First-principles data

- decomposition of surface-bound CH2C to surface-bound CHC and H on Ir(111) with 3.9 coadsorbed N atoms per nm², 1.03 nm² cell: optB88-vdW//rev-vdW-DF2 (remark: the same calculation in rev-vdW-DF2 missed its lab check on clean surfaces' barriers) activation barrier from the adsorbed reactant 1.73 eV, reverse activation barrier from the separately adsorbed products 0.80 eV, energy of the transition state less that on the clean surface, both relative to the gas 0.63 eV
- reaction MoO2(acac)2* → MoO2(CH3C(O)CHC(CH2)O)(acac)* + H* on Mo(321), acac: acetylacetonate: RPBE//rev-vdW-DF2 (remark: the barrier may be far too high, as the path may not begin at the reactant's lowest pose) activation barrier from the adsorbed reactant 0.42 eV
- reaction Ru(acac)2(CO)2* → Ru(acac)2(CO)* + CO* on Ru(10-15) predosed with 5.9 Si per nm², 1.69 nm² cell, acac: acetylacetonate: r2SCAN+rVV10//rev-vdW-DF2 (remark: the same calculation in rev-vdW-DF2 missed its lab check on clean surfaces' barriers) activation barrier from the adsorbed reactant 0.00 eV, energy of the transition state relative to the gas-phase reactant -2.39 eV
- the reaction Rh(EtCp)(cod)* → Rh(cyclo[CCH2CH2CHCHCH2CH2CH])(EtCp)* + H* on Rh(211) precovered with 7.9 NH per nm², 1.78 nm² cell, cod: 1,5-cyclooctadiene: optB88-vdW//rev-vdW-DF2 (remark: the same calculation in rev-vdW-DF2 missed its lab check on clean surfaces' barriers) activation barrier from the adsorbed reactant 0.69 eV